* reaction Ru(EtCp)2* → Ru(cyclo[C(CHCH3)CHCHCHCH])(EtCp)* + H* on Ru(0001) precovered with 1.3 (EtCp) per nm², 1.59 nm² cell: harmonic transition-state theory on optB88-vdW//rev-vdW-DF2 (remark: the same calculation in rev-vdW-DF2 missed its lab check on clean surfaces' barriers; any barrier to entering the layer is left out; may be too fast, as any rise to the separated fragments isn't counted) log10 of the reaction probability per collision from the gas (300 °C, if the layer doesn't block it) 0.0
* silicon, substitutional Sc (Sc$_{\mathrm{Si}}$), charge 0, spin 1/2, about Cs symmetry, nucleus: Si with 4 Si at 2.35 to 2.36 Å, 7.17 Å from the atom with the most spin, mean of 2 alike: DD-PBE0 on HSE06 geometries (remark: sensitive to the k-mesh; the isotropic part lacks core polarization) isotropic ²⁹Si hyperfine coupling a -2.89 MHz, axial ²⁹Si hyperfine coupling b (A∥ = a + 2b) -1.29 MHz
* α-cristobalite SiO$_{2}$(101) surface with 2.4 OSi(CH3)3 and 2.4 OH groups per nm², F atom (bonded to Si of the surface; one of 2 alike) of reacted ClF3 (split into CH3Cl (with CH3 from the slab, with no bond to the surface), CH3F (with CH3 from the slab, with no bond to the surface) and 2 × F (on Si)), coverage 0.61 per nm²: PBEsol ΔSCF on r2SCAN+rVV10 geometries (remark: not checked against measurements; one of several forms of this termination; other products may be lower) core-level F 1s binding-energy shift (relative to F bonded to Cl in gaseous ClF3, the mean over its unlike such atoms) -2.27 eV
* monoclinic hafnium oxide [No. 14], O-site F (F$_{\mathrm{O}}$), charge -1, on the O site with 3 Hf at 2.04 to 2.14 Å: r2SCAN (remark: such values missed their lab check, which had only other elements; the frozen core may make Hf's shifts 10 to 20% too large) initial-state Hf 4f binding-energy shift from the perfect crystal (one atom 4.8 Å from the defect's centre) -0.55 eV, initial-state Hf 4f binding-energy shift from the perfect crystal (one atom 5.3 Å from the defect's centre) -0.78 eV
* P21/c monoclinic phase of Hf$_{0.5}$Zr$_{0.5}$O$_{2}$ with La dopants at 6.25% of cation sites and charge-neutralizing O vacancies at 1.56% of sites, clamped to the polar phase's (001) plane at 0% biaxial strain, in its own lowest orientation, one quasi-random Hf15Zr15La2O63 cell: HSE06 on r2SCAN+rVV10 geometries (remark: not checked against measurements) highest filled level relative to the polar Pca21 film's (aligned at the anions) -0.03 eV, lowest empty level relative to the polar Pca21 film's (aligned at the anions) 0.03 eV
* Aurivillius-phase SrBi2Ta2O9 [Cmc21], interstitial H: DD-RSH-CAM (remark: a lower state may be missing; this method missed its lab check) transition level above valence band (+1/-1) 4.35 eV, transition level below conduction band (+1/-1) 0.12 eV
* O at an interstitial site in low-density amorphous InGaZnO$_{4}$, ρ = 5.53 g cm⁻³, at a site where it rests at charge 0 as a peroxide ion, with O bonded to Zn at 2.05 Å, Zn at 2.05 Å, Zn at 2.35 Å, and O bonded to Zn at 2.14 Å, In at 2.20 Å, In at 2.26 Å, Fermi level at the conduction band minimum, against ½O2: HSE06 (remark: a learned potential made the glass; not checked against measurements, and a related check on crystals missed; one site in one model) formation energy (charge 0) 1.07 eV, formation energy (charge -2) -0.92 eV
* a shorted capacitor of polar (Pca21) ZrO2 (001) between Ag(111) electrodes, 8 cation planes thick, fcc Ag strained to fit the film, abrupt single-domain model, polarization counted from cubic fluorite: TASK on r2SCAN+rVV10 geometries (remark: the same calculation in HSE06 missed its lab check; the electrode is strained by up to 5.3%) electron barrier (interface that the polarization points away from) 2.23 eV, electron barrier (interface that the polarization points toward) 2.16 eV, hole barrier (interface that the polarization points away from) 2.96 eV, hole barrier (interface that the polarization points toward) 3.02 eV
* 1T-SnSe$_{2}$ (monolayer, free-standing), defect: O adatom: r2SCAN+rVV10 (remark: the same atoms are lower as another defect; one charge is never the lowest in HSE06 (negative U); such values missed their lab check) transition level above valence band (+2/+1) -0.33 eV, transition level below conduction band (+2/+1) 1.43 eV, transition level relative to the vacuum level (+2/+1) -6.67 eV, transition level above valence band (+1/0) -0.17 eV, transition level below conduction band (+1/0) 1.27 eV, transition level relative to the vacuum level (+1/0) -6.50 eV
* F-adsorbed AlN(10$\bar{1}$0) (θ = 4.3 F/nm², initially adsorbate-free surface), removal of one surface atom as AlF3(g), 0.93 nm² cell: RPBE//r2SCAN+rVV10 (remark: not checked against measurements; a rebuilt layer, which a real surface needn't reach; an upper bound) removal energy (at the easiest site found, with any ligands taken from the surface) 5.78 eV
* CCHCHCH(C)O adsorbate on Ir(211): rev-vdW-DF2 net Bader charge on the adsorbate -1.06 e, work function change on adsorption (one adsorbate per 1.09 nm²) -0.41 eV, highest harmonic wavenumber of the adsorbate 2997 cm-1
* Y2AlGe3 [Pnma], r2SCAN structure, axes b < a < c: r2SCAN product ρλ of resistivity and mean free path (constant mean free path, along a) 15.6 ×10⁻¹⁶ Ω m², product ρλ of resistivity and mean free path (constant mean free path, along b) 43.1 ×10⁻¹⁶ Ω m², product ρλ of resistivity and mean free path (constant mean free path, along c) 54.5 ×10⁻¹⁶ Ω m², product ρλ of resistivity and mean free path (constant mean free path, from the conductivity's mean over directions) 28.4 ×10⁻¹⁶ Ω m²